Simulation summary

Q: What does r2SCAN give for an O atom (bonded to 1 In and 2 Ga; 3.42 Å from the defect) at an O vacancy (charge 0; the missing O was bonded to 1 In and 2 Ga; nearest metals In at 1.6 Å, Ga at 1.7 Å, Ga at 2.4 Å, Ga at 3.2 Å and Ga at 3.7 Å) in In-Ga-O in the amorphous phase (In:Ga at. ratio 1:2) (remark: such values missed their lab check; a learned potential made the glass)?
A: The ¹⁷O quadrupolar coupling constant C_Q is 4.61 MHz and the asymmetry parameter of the nuclear quadrupole interaction is 0.14.

Q: What does PBEsol on r²SCAN geometries give for Li at the Ni position ($\mathrm{Li_{Ni}}$) in Ni$_{3}$Si (Pm$\bar{3}$m) (rich limits set by the pure elements or spontaneous vacancies, ignoring other compounds) (remark: not checked against measurements)?
A: The solution energy of Li under Ni-rich conditions, relative to bulk Li is 0.40 eV and the solution energy of Li under Si-rich conditions, relative to bulk Li is -0.31 eV.

Task: estimate the r²SCAN on r²SCAN+rVV10 geometries result for an N atom (in C6H18HfN3; bonded to 2 C and Hf, and to Ti of the surface; one of 2 alike) of reacted Hf(NMe2)4 (split into C6H18HfN3 (on O and Ti) and C2H6N (on Ti)) on clean (110) face of TiO$_{2}$ in the rutile structure (coverage 0.87 per nm²) (remark: other products may be lower).
Answer: atoms-in-molecules (AIM) charge on N in the ground state -1.30 e, Bader charge of N with the core hole (hole charge included) -1.21 e, core-hole-induced increase in the adsorbate's Bader electron count (overestimates CT) 0.28 and spread of the N 1s initial-state shifts across like atoms (highest minus lowest) 0.06 eV

Q: What does r²SCAN on HSE06 geometries give for Cl on O's site next to Ga on Al's site in α-Al2O3 (R-3c) (charge +2, spin 1/2, about C1 symmetry, nucleus: O with 3 Al at 1.87 to 2.04 Å and 1 Ga at 2.11 Å, 2.64 Å from the atom with the most spin) (remark: in a test radical the isotropic part was over 25% off the all-electron value)?
A: The isotropic hyperfine parameter a for ¹⁷O is -5.34 MHz and the uniaxial hyperfine constant b of the oxygen-17 nucleus (A∥ = a + 2b) is -5.99 MHz.

Task: estimate the PBEsol result for t-ZrO$_{2}$:Tm (P42/nmc) with 6.25% Tm on the cation sublattice and 1.56% charge-compensating V_O on the O sublattice (stress-free, one quasi-random Zr30Tm2O63 cell) (remark: not checked against measurements; 4f levels left out).
Answer: theoretical VBM–CBM gap (counting any defect levels) 3.93 eV

Q: What does HISS give for Ag at the Zr position ($\mathrm{Ag_{Zr}}$) in monoclinic ZrO$_{2}$ (net spin 1 μB at charge 0 and 0 μB at charge -1) (remark: one charge is never the lowest (negative U); the same atoms are lower as another defect; the host also self-traps holes; such values missed their lab check)?
A: The vertical photoluminescence energy for hole capture at charge -1 is 0.16 eV and the Franck-Condon photoionization energy for hole release from charge 0 is 3.21 eV.

Q: What does HSE06 give for N at the O position ($\mathrm{N_{O}}$) in rhombohedral AlLaO$_{3}$ (R$\bar{3}$c) (net spin 1 μB at charge 0 and 0 μB at charge -1) (remark: such barriers missed their lab check, and real ones can be far lower)?
A: The classical electron trapping barrier from configuration-coordinate potential energy curves, defect charge 0 before capture is 1.35 eV, the Marcus barrier height for electron trapping at the defect with charge 0 is 1.46 eV and the activation barrier for capture of a hole at charge -1, Marcus model is 0.19 eV.

Q: What does ωB97M-V//ωB97X-D3(BJ) give for an intermediate species in the vapor-phase ligand exchange of Ti(CH$_{3}$)$_{3}$Br with Al(CH$_{3}$)$_{3}$ producing Ti(CH$_{3}$)$_{4}$ and Al(CH$_{3}$)$_{2}$Br (singlet, with both the old and the new bonds, off the path) (remark: not checked against measurements)?
A: The enthalpy relative to the separated reactants at 298 K is -29.0 kJ/mol.

Task: estimate the transition-state theory with Eckart tunneling on CCSD(T)//ωB97X-D3(BJ) result for the gas-phase protolysis Si(CH3)(OH)3 + H2O → Si(OH)4 + CH4 (remark: the same calculation in ωB97M-V missed its lab check on rates).
Answer: base-10 logarithm of the limiting high-pressure rate constant k$_{∞}$ in cm³ molecule⁻¹ s⁻¹ at 100 °C -38.2, base-10 logarithm of the limiting high-pressure rate constant k$_{∞}$ in cm³ molecule⁻¹ s⁻¹ at 200 °C -33.4, base-10 logarithm of the limiting high-pressure rate constant k$_{∞}$ in cm³ molecule⁻¹ s⁻¹ at 300 °C -30.2 and base-10 logarithm of the limiting high-pressure rate constant k$_{∞}$ in cm³ molecule⁻¹ s⁻¹ at 400 °C -27.9

Task: estimate the transition-state theory with Eckart tunneling on ωB97M-V//ωB97X-D3(BJ) result for the gas-phase abstraction WH2Cp2 + CF3 → WHCp2 + CHF3 (remark: not checked against measurements; overstated, as the saddle lies below the reactants; strong spin-orbit coupling is left out).
Answer: log10 of the fraction of collisions leading to reaction at 100 °C (high-pressure limit) -3.2, log10 of the fraction of collisions leading to reaction at 200 °C (high-pressure limit) -3.6, log10 of the fraction of collisions leading to reaction at 300 °C (high-pressure limit) -3.9 and log10 of the fraction of collisions leading to reaction at 400 °C (high-pressure limit) -4.1

Task: estimate the optB86b-vdW on r²SCAN geometries result for Bi diffusing by the vacancy mechanism in AlRu (Pm$\bar{3}$m) (on Al's site, paired with a vacancy of Al) (remark: not checked against measurements; a structure wasn't relaxed in its final electronic state; the vacancy wasn't relaxed in its final electronic state; in the lowest pair an atom of Ru has filled the Al vacancy and left its own site empty).
Answer: vacancy–solute binding energy, positive for attraction 0.57 eV

Task: estimate the r²SCAN+rVV10 result for a free-standing (112) film of 8 cation layers cut from tetragonal (P42/nmc) Hf0.5Zr0.5O2 (indexed on a 3.6 × 3.6 × 5.2 Å cell, Hf and Zr in alternate planes, with 1 NH3 taken up on each face per 37 Å² cell) (remark: not checked against measurements; it may have no barrier to the lower form; sensitive to the arrangement of H; only metastable).
Answer: Δd_1,2/d$_{bulk}$ (cation layers counted from the higher-vacuum-level face) -9.0 %, Δd_2,3/d$_{bulk}$ (cation layers counted from the higher-vacuum-level face) 4.1 %, Δd_3,4/d$_{bulk}$ (cation layers counted from the higher-vacuum-level face) -1.2 %, Δd_4,5/d$_{bulk}$ (cation layers counted from the higher-vacuum-level face) 1.8 %, Δd_5,6/d$_{bulk}$ (cation layers counted from the higher-vacuum-level face) -1.0 % and Δd_6,7/d$_{bulk}$ (cation layers counted from the higher-vacuum-level face) 6.6 %

Q: What does r²SCAN+rVV10//rev-vdW-DF2 give for HCOOH on Ir(111) with 7.8 preadsorbed Cl atoms per nm² (1.03 nm² cell) (remark: the same calculation in rev-vdW-DF2 missed its lab check on clean surfaces; the search may have missed a lower arrangement of the layer)?
A: The adsorption energy, with more negative values meaning stronger binding is -0.35 eV.

Q: What does r2SCAN give for Sb at the Rh position ($\mathrm{Sb_{Rh}}$) in AlRh (Pm$\bar{3}$m) (remark: not checked against measurements; may not be converged with the cell's size)?
A: The dissolution energy of Sb with elemental bulk Sb and Rh as reference states is 5.71 eV.

Q: What does RPBE//r²SCAN+rVV10 give for the reaction O-VO(OiPr)2* + H → O-VO(OiPr)* + iPrOH (ligand's removal by a hydrogen atom; following O-H* + VO(OiPr)3 → O-VO(OiPr)2* + iPrOH; the grafted V is bonded to one O of the surface) on α-cristobalite SiO$_{2}$(101) terminated by 4.9 non-geminal single silanol groups per nm² (1.63 nm² cell) (remark: not checked against measurements)?
A: The E$_{a}$ (relative to the adsorbed state) is 0.24 eV, the E$_{TS}$ − E(separated reactants) is 0.30 eV, the ΔE‡_rev (adsorbed products) is 1.77 eV and the energetic span δE, max(E$_{j}$ − E$_{i}$) with state j after state i, desorption included is 0.37 eV.

Task: estimate the LAK on r²SCAN geometries result for a Zn atom (bonded to 4 O at 1.94 to 2.08 Å) in amorphous mixed oxide of indium, gallium and zinc in the atomic proportions 5:1:3 (defect-free, quenched sample 5) (remark: such values missed their lab check; a learned potential made the glass).
Answer: ⁶⁷Zn quadrupole coupling constant (C_Q) 41.4 MHz